Calculations on F at an interstitial site in low-density amorphous InGaZnO<sub>4</sub>, ρ = 5.53 g cm⁻³ (fluoride-type F with nearest neighbors Ga and In at 2.00 and 2.20 Å, defect in the -1 state) with DFT (r2SCAN) (remark: a learned potential made the glass) yield an ω<sub>max</sub> of the defect (harmonic, host fixed) of 354 cm^-1 and a Bader charge q<sub>Bader</sub> of that F of -0.81 e.